Calculated properties

## NiMn<sub>2</sub>I<sub>2</sub> in P-3m1
r2SCAN+rVV10 results
net spin moment: 0.00 μB per atom

## PdGeF<sub>8</sub> in C2/c
DFT-r2SCAN results
calculated minimum direct energy gap: 1.83 eV

## LaNiAs in P2<sub>1</sub>3
DFT-r2SCAN results
net spin moment: 0.00 μB per atom

## Tl<sub>4</sub>WO<sub>5</sub> in F-43m
DFT-HSE06 results
calculated minimum direct energy gap: 3.70 eV